{"formula": "amorphous Ga-Zn oxide (Ga:Zn = 1:1)", "case": "O atom (neighbours Ga at 1.88 Å (which has 4 O), Ga at 1.89 Å (4 O), Zn at 1.92 Å (4 O)), defect-free, quenched sample 6, 1 eV broadening, energy scale calibrated to ZnO's measured peak", "xc": "r2SCAN with a full core hole", "remark": "such values missed their lab check; a learned potential made the glass", "oxygen K-edge photoabsorption onset (defined by σ reaching 0.25 Mb) [eV]": 532.85, "O K-edge XAS intensity-weighted average energy (IWAE, 528–548 eV) [eV]": 538.83, "O K-edge NEXAFS peak position (1st of 3) [eV]": 534.6, "hν at the 2nd of 3 O K-edge absorption maxima [eV]": 537.6, "O K-edge photoabsorption peak location (no. 3 of 3) [eV]": 540.9}
{"formula": "the reaction Ti(CH3)2* → Ti(CH3)* + CH3* on Si/Ti-terminated Ti5Si3(0001)", "xc": "rev-vdW-DF2", "remark": "this method missed its lab check; the program warned about an electronic state", "activation energy (Ea) relative to the adsorbed reactant state [eV]": 0.62}
{"formula": "ordered Ga0.5Al0.5Sb", "sg": "P-4m2", "case": "Sr_Al, an ordered alloy", "xc": "r2SCAN+rVV10 with HSE06 band edges", "remark": "spin-orbit coupling matters here, and is left out; this method missed its lab check", "transition level ε(0/−) measured from the VBM [eV]": 0.11, "transition level ε(0/−) measured down from the CBM [eV]": 0.99}
{"formula": "β-Ga2O3", "sg": "C2/m", "case": "N on O's site next to interstitial H, on the O site with 3 Ga neighbours at a mean 1.87 Å, net spin 1 μB at charge +1 and 0 μB at charge 0, in a metastable form at charge +1", "xc": "HISS", "remark": "one charge is never the lowest (negative U); from an extrapolated curve; such values missed their lab check", "relaxation energy in charge state +1, from the equilibrium geometry of charge state 0 [eV]": 1.42, "Huang–Rhys factor S for relaxation in charge state +1 from the geometry of charge state 0": 41}
{"formula": "amorphous InZnO_x (In/Zn = 5/1)", "case": "O atom (bonded to 3 In and 1 Zn; 3.56 Å from the defect) at two interstitial H from a split H2 (charge 0; as one H on metal and a hydroxyl; the metals nearest to either H are In at 1.8 Å, Zn at 2.3 Å, Zn at 2.4 Å, In at 2.8 Å and In at 2.8 Å)", "xc": "r²SCAN", "remark": "not checked against measurements; a learned potential made the glass; with the core hole its sign may differ", "O 1s XPS binding energy shift (initial-state approximation) referenced to the mean of all O sites in the defect-free film [eV]": 0.10, "O 1s binding energy shift in the initial-state approximation, relative to the same atom without the defect [eV]": 0.36}
{"formula": "2H-MoTe2 (space group P63/mmc) with Ta replacing 2% of the Mo atoms (2.6×10²⁰ cm⁻³)", "case": "bulk layered crystal, periodic array of neutral dopants, at the undoped r2SCAN+rVV10 lattice, no spin-orbit coupling", "xc": "TASK on r2SCAN+rVV10 geometries", "remark": "not checked against measurements", "Ec(K) − E_CBM in the undoped host [eV]": 0.026, "Δ energy of the K conduction valley above the CBM, doped vs. undoped [eV]": 0.006, "K valley depth below the valence band maximum (undoped host) [eV]": 0.038, "Δ depth of the K valence valley below the valence band edge, doped vs. undoped [eV]": -0.015}
{"formula": "zinc monosulfide", "sg": "F-43m", "case": "Cu_Zn substitutional defect at a 30° Shockley partial with S core, Burgers vector 1/6⟨112⟩, line along ⟨110⟩, glide plane (111), core structure: glide set, unreconstructed, one defect per 15.2 Å of line", "xc": "HSE06 on r2SCAN geometries", "remark": "the same calculation in r2SCAN missed its lab check in Si; includes the potential of a charged line, which depends on the cell", "defect–dislocation interaction energy, attraction counted as positive, Fermi energy 1.42 eV above the valence band edge [eV]": 0.53, "defect–dislocation interaction energy, attraction counted as positive, Fermi energy 3.14 eV above the valence band edge [eV]": -0.31}
{"formula": "HfO2", "sg": "Pca21", "case": "Si on Hf's site next to Si on Hf's site, charge +1, spin 1/2, about C1 symmetry, nucleus: Hf with 7 O at 2.03 to 2.29 Å, 3.71 Å from the atom with the most spin", "xc": "r2SCAN on HSE06 geometries", "remark": "a lower, rearranged state exists; the electron may be partly the host's own", "net unpaired spin inside the atomic Voronoi polyhedron [electrons]": -0.002}